DFT results

1. bare TiN(100), reaction [C7H8N]* + MoO2Cl2 → Cl* + [C7H8N]MoO2Cl at a full inhibitor layer of p-toluidine (bound by toluidine → C7H8N* + ½ H2; 5.6 per nm²), 1.78 nm² cell, gas at 10 Pa: transition-state theory on r2SCAN+rVV10 (remark: not checked against measurements; from a constrained structure, not a true saddle; other bonds change too; the top may be a constrained point on the way into the layer; with estimated vibrations) log10 of the pre-exponential factor for the reaction from the adsorbed state in s⁻¹ at 400 °C 10.5, log10 of the forward rate constant from the adsorbed state (s⁻¹) at 400 °C -27.5